Compound  Symmetry  Theory  Result
Ca2PdIn  P4/mmm  DFT-PBEsol  formation energy -0.55 eV per atom
KGeSb  R3m  DFT-r2SCAN  computed band gap 0.58 eV
Ti3RuZn4  P4/mmm  r2SCAN+D3(BJ)-ATM  formation energy -0.28 eV per atom
SrZn5  P6/mmm  DFT-HSE06  density of states within about 0.4 eV of the Fermi level 0.325 states/eV per atom